Computed values

FeCoNi2 in Pmm2, no. 25, sheared by +1.5% between the [001] and [100] axes by EAM (force field) -> elastic strain energy 0.872 meV/atom, shear stress 1.658 GPa